DFT results

r²SCAN predicts that the (100) surface of AgInBi [Immm] (8.3 Å film) has a mean distance to the nearest neighbour of 2.869 Å, a distance between the film's outermost nuclei of 6.582 Å and a shortest distance between two atoms of 2.798 Å.
r²SCAN predicts that a Zn substitutional on Al (site 2 of 11) in Ti$_{5}$Al$_{11}$ [Pmm2, no. 25] (4.55% Zn-doped) has a lattice constant a of 2.847 Å, a lattice constant b of 4.618 Å, a lattice constant c of 19.58 Å, a mean distance from the doped site to its 12 nearest neighbours of 2.827 Å and a change in volume per atom of -0.307 %.
HSE06 predicts that a (101)-oriented MnFe$_{2}$Ni$_{3}$ surface [P4/mmm, no. 123] (9.5 Å thick film) (remark: doubtful) has a work function of 4.13 eV.
GGA-PBEsol predicts that Cs$_{2}$Tl$_{3}$Cl$_{5}$ [C2/m, no. 12] (remark: without LO-TO splitting) has a top optical phonon of 153 cm⁻¹.
HSE06 gives an Ag substitutional on Au in YAu$_{4}$ [C2/m, no. 12] (substituted fraction x = 1/24) a density of states within about 0.4 eV of the Fermi level of 0.239 states/eV per atom.
SevenNet-0 (machine-learned potential) gives La$_{5}$Lu$_{3}$Si$_{8}$O$_{28}$ [P1, no. 1] a shear modulus (Hill average) of 43.89 GPa, a Young's modulus (Hill average) of 117.8 GPa, a highest zone-centre vibration of the computed cell of 975.0 cm⁻¹, an energy of mixing from Lu2Si2O7 and La2Si2O7 in the P43212 structure of 19.68 meV/atom, a Poisson's ratio (Hill average) of 0.342 and a longitudinal speed of sound in a polycrystal of 5.813 km/s.
GGA-PBEsol gives a (11-20)-oriented BaAgBi surface [P6$_{3}$/mmc, no. 194] (9.8 Å thick film) a mean distance to the nearest neighbour of 2.990 Å, a distance between the film's outermost nuclei of 7.648 Å and a shortest distance between two atoms of 2.746 Å.
LAK gives a Cd substitutional on Li in LiCaSb [Pnma, no. 62] (substituted fraction x = 1/8) a calculated gap between filled and empty levels of 0.000 eV.
GGA-PBEsol gives a S substitutional on N (site 3 of 6) in Hf$_{2}$Zr$_{2}$N$_{3}$ [Cm, no. 8] (substituted fraction x = 1/18) (remark: doubtful: the cells may differ in a second way, such as a distortion that only some of them made, so their differences needn't come from the stated change) a density of states within about 0.4 eV of the Fermi level of 0.428 states/eV per atom.
SCAN+rVV10 predicts that scandium monotelluride [P6$_{3}$/mmc, no. 194] has a density of states within about 0.4 eV of the Fermi level of 0.641 states/eV per atom.
HSE06 predicts that KCuS [Pnma, no. 62] has an energy of formation of -0.89 eV per atom.
PET-OMat-S (machine-learned potential) predicts that Pt$_{2}$Cu$_{3}$ [P4/mmm, no. 123] has an elastic constant C44 of 88.42 GPa and a Poisson's ratio (Hill average) of 0.358.
GGA-PBEsol predicts that RhCoNi$_{4}$Al$_{6}$ [Pmm2, no. 25] has a density of states within about 0.4 eV of the Fermi level of 0.502 states/eV per atom, a spin polarisation near the Fermi level of -1.08 % and a largest spin moment on one atom of 0.339 μB.
r2SCAN+D3(BJ) gives a Pt substitutional on Ag (4-fold site) in Ag$_{2}$SiS$_{3}$ [P2$_{1}$/c, no. 14] (6.25% Pt-doped) a net spin moment of the cell of 1 μB and a largest spin moment on one atom of 0.422 μB.
GGA-PBEsol predicts that YScAsTe [R3m, no. 160] has a lowest optical phonon at the zone centre (negative if imaginary) of 117.5 cm⁻¹.
SCAN+rVV10 gives the (100) surface of CaPtGe [Imm2] (6.5 Å film) a work function of 3.78 eV.
r²SCAN gives a (100)-oriented Mg$_{3}$Ir$_{2}$Cu surface [Cmmm, no. 65] (6.4 Å thick film) a density of states within about 0.2 eV of the Fermi level of 0.493 states/eV per atom.
HSE06 gives Mg2AgAuIn2Te6 [P1] an energy of formation of -0.58 eV per atom.
r²SCAN gives Al substituting for Hg (site 4 of 4) in Hg3Se2Te [Pmm2] (1 in 12) (remark: doubtful) a substitution energy of -1.11 eV.
GGA-PBEsol gives BeZn$_{2}$Hg$_{2}$Te$_{5}$ [Pm, no. 6] an energy of formation of -0.24 eV per atom.
PET-MAD-S 1.6 (machine-learned potential) predicts that LaYZn2In2 [P-3m1] (remark: without LO-TO splitting) has a top optical phonon of 186 cm⁻¹.
r²SCAN gives Mg7TiH16 [Fm-3m] a lattice constant a of 9.353 Å.
PET-OMat-S (machine-learned potential) predicts that a neutral Nb vacancy (site 3 of 7) in Nb13W3 [Amm2] (32-atom cell, Nb-rich) has a defect formation energy of 3.17 eV.
rev-vdW-DF2 predicts that a two-dimensional structure of ordered BiSbS$_{0.5}$Te$_{2.5}$ [Cm, no. 8] (number of layers: 2) has an electron affinity of 4.74 eV.